Calculated properties

| Formula | Symmetry | System | Theory | Remark | Result |
|---|---|---|---|---|---|
| ZnSnPAs | #24 | -1.5% axial strain in the [001] direction | SevenNet-l3i5 (machine-learned potential) | - | strain energy 0.839 meV atom⁻¹; uniaxial stress σ (positive in tension) -0.707 GPa |
| Co3NiSi4 | #146 | uniaxial strain ∥ [1-100]: +3%, transverse dimensions constant | DFT (PBE) | doubtful | strain energy 10.02 meV atom⁻¹ |
| tantalum disulfide (TaS2) | - | nanosheet, isotropic in-plane strain of +0.75% | PET-OMat-S (machine-learned potential) | - | strain energy 1.294 meV atom⁻¹; average in-plane stress (tensile positive) 0.822 N/m |
| ordered Hf0.5Zr0.5Se2 | #164 | biaxially strained by +2% in the (0001) plane | DFT-LDA | - | strain energy 7.296 meV atom⁻¹; mean in-plane normal stress in the tension-positive convention 2.584 GPa |
| MgZnO2 | Pmmn | +1% biaxial strain in the (010) plane | PET-OMat-S (machine-learned potential) | - | strain energy 1.387 meV atom⁻¹; mean in-plane normal stress in the tension-positive convention 2.170 GPa |
| Cu2CoSiS4 | #121 | biaxially strained by +1.6% in the (001) plane | SevenNet-0 (machine-learned potential) | - | strain energy 1.587 meV atom⁻¹; mean in-plane normal stress in the tension-positive convention 0.918 GPa |
| ordered ZnSn0.5Ge0.5O3 | #146 | biaxially strained by +3% in the (0001) plane | rigid-ion Morse (force field) | - | strain energy 21.42 meV atom⁻¹; mean in-plane normal stress in the tension-positive convention 10.75 GPa |
| RbPb2PBr2 | #187 | biaxially strained by +1% in the (0001) plane | DFT (PBE) | - | strain energy 0.931 meV atom⁻¹; mean in-plane normal stress in the tension-positive convention 0.463 GPa |
| chalcopyrite silver aluminum selenide | #122 | biaxially strained by -1.5% in the (100) plane | PET-OMAD-S+D3(BJ) (machine-learned potential) | - | strain energy 1.515 meV atom⁻¹; mean in-plane normal stress in the tension-positive convention -0.725 GPa |
| GdPtHgCd | #216 | +0.8% axial strain in the [111] direction | SevenNet-l3i5 (machine-learned potential) | - | strain energy 0.140 meV atom⁻¹; uniaxial stress σ (positive in tension) 0.242 GPa |
| lead(II) oxide (PbO) | #31 | biaxially strained by +0.8% in the (010) plane | DFT-LDA | doubtful | strain energy 1.122 meV atom⁻¹; mean in-plane normal stress in the tension-positive convention 1.219 GPa |
| ordered TiNb0.5Ta0.5Si2 | #47 | biaxially strained by +0.8% in the (010) plane | DFT (PBE) | - | strain energy 2.006 meV atom⁻¹; mean in-plane normal stress in the tension-positive convention 2.741 GPa |
| ordered Hf0.75Zr0.25O2 | #38 | +0.8% axial strain in the [100] direction | optB88-vdW | - | strain energy 0.514 meV atom⁻¹; uniaxial stress σ (positive in tension) 1.842 GPa |
| InGaZnO4 | R3m | -0.5% uniaxial strain along [11-20] | DFT (PBEsol) | - | strain energy 0.120 meV atom⁻¹; uniaxial stress σ (positive in tension) -0.811 GPa |
| Ba3ZrTi2O9 | #35 | biaxially strained by +0.8% in the (100) plane | PET-OMat-S (machine-learned potential) | - | strain energy 1.454 meV atom⁻¹; mean in-plane normal stress in the tension-positive convention 1.978 GPa |
| ordered AlP0.5As0.5 | #160 | biaxially strained by +1.2% in the (0001) plane | PET-OMat-S (machine-learned potential) | - | strain energy 3.259 meV atom⁻¹; mean in-plane normal stress in the tension-positive convention 1.919 GPa |
| ordered FeSe0.25Te0.75 | #99 | uniaxial strain ∥ [100]: -4.5%, transverse dimensions constant | PBE+D3(BJ) | doubtful | strain energy 14.15 meV atom⁻¹ |
| stannite-type Cu2ZnGeTe4 | - | biaxially strained by -1% in the (100) plane | DFT (PBE) | - | strain energy 1.205 meV atom⁻¹; mean in-plane normal stress in the tension-positive convention -0.655 GPa |
| HfTa4NbC6 | #156 | +2.4% axial strain in the [11-20] direction | PET-OMat-S (machine-learned potential) | - | strain energy 8.161 meV atom⁻¹; uniaxial stress σ (positive in tension) 9.531 GPa |
| IrCo | #166 | +0.8% axial strain in the [11-20] direction | PET-OMat-S (machine-learned potential) | not the ground state | strain energy 0.982 meV atom⁻¹; uniaxial stress σ (positive in tension) 2.994 GPa |
| CdHgSSe | R3m | -1% biaxial strain in the (0001) plane | Stillinger-Weber (force field) | - | strain energy 1.925 meV atom⁻¹; mean in-plane normal stress in the tension-positive convention -1.183 GPa |
| Ge2SiN4 | Cc | -0.5% biaxial strain in the (001) plane | PET-OMat-S (machine-learned potential) | - | strain energy 0.744 meV atom⁻¹; mean in-plane normal stress in the tension-positive convention -2.198 GPa |
| ordered Si0.5Ge0.5 | #44 | biaxially strained by +1% in the (010) plane | Tersoff (force field) | - | strain energy 2.490 meV atom⁻¹; mean in-plane normal stress in the tension-positive convention 1.845 GPa |
| 4H-silicon carbide | - | biaxially strained by +1% in the (10-10) plane, cell otherwise fixed | DFT (PBEsol) | - | strain energy 3.601 meV atom⁻¹; mean in-plane normal stress in the tension-positive convention 5.549 GPa |
| PtNiSi2 | P21 | +1% biaxial strain in the (001) plane | DFT (PBE) | doubtful | strain energy 1.586 meV atom⁻¹ |
| Cd7S5Se2 | #160 | +1% axial strain in the [1-100] direction | Stillinger-Weber (force field) | - | strain energy 0.765 meV atom⁻¹; uniaxial stress σ (positive in tension) 0.954 GPa |
| ordered Mg0.5Zn0.5F2 | #65 | -1.6% axial strain in the [010] direction | DFT-LDA | - | strain energy 1.934 meV atom⁻¹; uniaxial stress σ (positive in tension) -3.165 GPa |
| ordered Sn0.125Ge0.875Se0.625Te0.375 | #6 | biaxially strained by +4.5% in the (001) plane, cell otherwise fixed | rev-vdW-DF2 | - | strain energy 25.80 meV atom⁻¹; mean in-plane normal stress in the tension-positive convention 3.125 GPa |
| ordered Sn0.25Si0.75C | #215 | uniaxial strain ∥ [111]: +1%, transverse dimensions constant | DFT-LDA | - | strain energy 1.677 meV atom⁻¹; uniaxial stress σ (positive in tension) 4.753 GPa |
| GaAl6As5Sb2 | #160 | biaxially strained by +1.6% in the (0001) plane | GFN1-xTB (tight binding) | - | strain energy 4.236 meV atom⁻¹; mean in-plane normal stress in the tension-positive convention 1.789 GPa |
| chalcopyrite MgSiN2 | I-42d | -1.5% uniaxial strain along [110] | PET-MAD-S 1.6 (machine-learned potential) | - | strain energy 1.489 meV atom⁻¹; uniaxial stress σ (positive in tension) -3.059 GPa |
| Si2GeC | Cm | -1% uniaxial strain along [010] | MACE-MPA-0 (machine-learned potential) | doubtful: it relaxed to a cell whose proportions differ from the given one's by over 8% | strain energy 0.468 meV atom⁻¹; uniaxial stress σ (positive in tension) -1.013 GPa |